rigid-ion Morse (force field) run on SrCaZr2O6 [I-42m], ε_[001] = +1%, uniaxial finished: E_strained − E_unstrained = 1.709 meV per atom, uniaxial stress (+ tensile, − compressive) = 3.925 GPa
PET-OMAD-S (machine-learned potential) run on BaSrHf2O6 [Fm-3m], biaxially strained by -3% in the (001) plane finished: E_strained − E_unstrained = 33.42 meV per atom, ⟨σ∥⟩ (tension positive) = -13.62 GPa